Q: What does r2SCAN meta-GGA give for monoclinic Ca2Pt2Cu (space group C2/c, no. 15)?
A: The imaginary dielectric function ε2 (interband only) at 3 eV is 10 and the imaginary dielectric function ε2 (interband only) at 5 eV is 7.6.

Q: What does r2SCAN meta-GGA give for monoclinic ZnGa4Al (space group C2/c, no. 15)?
A: The imaginary dielectric function ε2 (interband only) at 0.5 eV is 183, the imaginary dielectric function ε2 (interband only) at 0.75 eV is 100, the imaginary dielectric function ε2 (interband only) at 1 eV is 65, the imaginary dielectric function ε2 (interband only) at 1.25 eV is 52, the imaginary dielectric function ε2 (interband only) at 1.5 eV is 46 and the imaginary dielectric function ε2 (interband only) at 2 eV is 25.

Q: What does r2SCAN meta-GGA give for MgRhBi (space group F-43m)?
A: The imaginary dielectric function ε2 (interband only) at 0.5 eV is 40, the imaginary dielectric function ε2 (interband only) at 0.75 eV is 35, the imaginary dielectric function ε2 (interband only) at 1 eV is 13, the imaginary dielectric function ε2 (interband only) at 1.25 eV is 7.6, the imaginary dielectric function ε2 (interband only) at 1.5 eV is 5.2 and the imaginary dielectric function ε2 (interband only) at 2 eV is 9.9.

Task: estimate the r2SCAN meta-GGA result for rhombohedral TbAl3 (terbium trialuminide) (space group R-3m, no. 166).
Answer: imaginary dielectric function ε2 (interband only) at 0.5 eV 66, imaginary dielectric function ε2 (interband only) at 0.75 eV 45, imaginary dielectric function ε2 (interband only) at 1 eV 39, imaginary dielectric function ε2 (interband only) at 1.25 eV 31, imaginary dielectric function ε2 (interband only) at 1.5 eV 30 and imaginary dielectric function ε2 (interband only) at 2 eV 31